{"formula": "zinc-blende ZnTe", "case": "B substituting for Zn, N_defect = 1e20 cm^-3, charge state +1, free-carrier scattering omitted", "xc": "PBEsol (partly with r2SCAN force constants) + T-matrix and Boltzmann transport", "remark": "the same calculation in r2SCAN missed its lab check on dopants that give free carriers; the defect's scattering is probably a little low", "lattice thermal conductivity κL at 300 K including only the force-constant perturbation of the defect [W/m·K]": 17.3}